First-principles data

r²SCAN+rVV10 predicts that a neutral O-site vacancy in rhombohedral Zr6NO (space group #148) (32-atom supercell, referenced to the pure elements) has a formation enthalpy of 6.30 eV.
DFT (r2SCAN) predicts that a neutral O interstitial defect in tetragonal Ag2CaSi2 (space group #139) (25-atom supercell, referenced to the pure elements) has a formation enthalpy of -2.26 eV.
PET-OMat-S (machine-learned potential) predicts that a neutral As-site vacancy (site 2 of 3) in monoclinic ordered In0.125Ga0.875As0.375Sb0.625 (space group #6) (32-atom supercell, referenced to the pure elements) has a formation enthalpy of 2.23 eV.
hybrid DFT (HSE06) predicts that a neutral Rb vacancy in CsRbAuP (space group P21/m) (32-atom cell, from the pure elements) (remark: doubtful: it includes the strain energy of another functional's geometry) has a formation enthalpy of 1.03 eV.
DFT-LDA predicts that a neutral H interstitial defect in tetragonal CuPdHf4 (space group #123) (54-atom supercell, referenced to the pure elements) (remark: doubtful: it includes the strain energy of another functional's geometry) has a formation enthalpy of -1.08 eV.
DFT (PBEsol) predicts that a neutral O-site vacancy in cubic Pd6AgYO8 (space group #200) (32-atom supercell, referenced to the pure elements) has a formation enthalpy of 2.66 eV.
hybrid DFT (HSE06) predicts that a neutral Cu antisite on the Au site in triclinic Sn3CuAu (space group #2) (30-atom supercell, referenced to the pure elements) (remark: doubtful: it includes the strain energy of another functional's geometry) has a formation enthalpy of 0.29 eV.
hybrid DFT (HSE06) gives a neutral Zr-site vacancy (site 2 of 3) in monoclinic Nb4Zr3N7 (space group #8) (42-atom supercell, referenced to the pure elements) (remark: doubtful: it includes the strain energy of another functional's geometry) a formation enthalpy of 2.55 eV.
DFT (r2SCAN) gives a neutral O interstitial in monoclinic NbScSr2O6 (space group #12) (30-atom supercell, referenced to the pure elements) a formation enthalpy of 1.10 eV.
DFT (PBEsol) predicts that a neutral O vacancy (next to 1 Nb and 1 W) in VNbW2O10 (space group P4mm) (28-atom cell, from the pure elements) has a formation enthalpy of 5.22 eV.
hybrid DFT (HSE06) predicts that a neutral Zr-site vacancy (6-fold site) in monoclinic CrZr10Sb4As (space group #5) (32-atom supercell, referenced to the pure elements) (remark: doubtful: it includes the strain energy of another functional's geometry) has a formation enthalpy of 1.05 eV.
r²SCAN+rVV10 predicts that a neutral C interstitial defect in orthorhombic Pt2MoSiGe2 (space group #26) (24-atom supercell, referenced to the pure elements) (remark: doubtful: it includes the strain energy of another functional's geometry) has a formation enthalpy of 2.26 eV.
DFT (PBEsol) gives a neutral Au-site vacancy (next to 4 Au and 8 Pd) in tetragonal AlAu3Pd4 (space group #139) (32-atom supercell, referenced to the pure elements) a formation enthalpy of 1.59 eV.
r²SCAN+D3(BJ)-ATM gives a neutral Sb antisite on the In site (site 7 of 8) in rhombohedral ordered InP0.875Sb0.125 (space group #160) (48-atom supercell, referenced to the pure elements) (remark: doubtful: this method may have relaxed the cell to another structure than the given one) a formation enthalpy of 1.59 eV.
r²SCAN+rVV10 predicts that a neutral La antisite on the Ni site in orthorhombic Ga3NiLa4 (space group #25) (32-atom supercell, referenced to the pure elements) (remark: doubtful: it includes the strain energy of another functional's geometry) has a formation enthalpy of 1.13 eV.
PET-OMat-S (machine-learned potential) gives a neutral Sn vacancy in Hf4AuSnN2 (space group P-6m2) (32-atom cell, from the pure elements) a formation enthalpy of 1.68 eV.